DFT results

We ran DD-PBE0 on HSE06 geometries on a pair made of substitutional chlorine on the oxygen site and the fluorine interstitial in monoclinic ZrO2 (charge -1, spin 1/2, on the O site with 3 Zr at a mean 2.09 Å, about C1 symmetry, nucleus: Zr with 7 O at 2.04 to 2.35 Å and 1 Cl at 3.26 Å, 4.01 Å from the atom with the most spin) (remark: not checked against measurements; the sign means little, as η is near 1) and found that its quadrupole coupling eQVzz/h of ⁹¹Zr is 28.3 MHz.